formula & symmetry & system & theory & remark & energy of substitution [eV] \\
\hline
Nb$_2$Fe$_3$Co & #166 & $\mathrm{Au_{Co}}$, 1 of 4 replaced & DFT-r2SCAN & - & 0.86 \\
CaMgNiGe2 & I-4m2 & Zr substituting for Ca, 1 in 5 & rVV10 & doubtful: it includes the strain energy of another functional's geometry & 0.61 \\
ordered ZnSe$_{0.5}$Te$_{0.5}$ & #156 & $\mathrm{S_{Te}}$ (site 3 of 4), 1 of 12 replaced & DFT (LDA) & doubtful: it includes the strain energy of another functional's geometry & -1.03 \\
TiGaAl & #141 & $\mathrm{Zr_{Ti}}$, 1 of 8 replaced & DFT-r2SCAN & - & -0.13 \\
Y6PtTe3S2 & C2/m & Br substituting for Te (site 1 of 2), 1 in 12 & DFT-r2SCAN & - & 0.36 \\
MnIr2Co & P4/mmm & V substituting for Mn, 1 in 8 & BEEF-vdW & doubtful: it includes the strain energy of another functional's geometry & -1.09 \\
Pt3Cu5 & Cmmm & Zn substituting for Cu (site 1 of 3), 1 in 20 & DFT-r2SCAN & - & -0.80 \\
HfNb$_2$Cr$_2$N$_5$ & #160 & $\mathrm{Co_{Cr}}$ (site 1 of 2), 1 of 8 replaced & r2SCAN+rVV10 & doubtful: it includes the strain energy of another functional's geometry & 0.81 \\
Zr$_{10}$IrSb$_5$ & #5 & $\mathrm{Sc_{Zr}}$ (site 4 of 6), 1 of 20 replaced & r2SCAN+SOC & doubtful: it includes the strain energy of another functional's geometry & -0.13 \\
Rb2MgCdF6 & Fm-3m & Hg substituting for Cd, 1 in 4 & DFT-r2SCAN & - & 2.77 \\
Sb4Te3 & R-3m & P substituting for Sb (site 2 of 4), 1 in 32 & TM & doubtful: it includes the strain energy of another functional's geometry & 0.82 \\
Ba2NH & P-3m1 & As substituting for N, 1 in 9 & DFT-HSE06 & doubtful: it includes the strain energy of another functional's geometry & -0.41 \\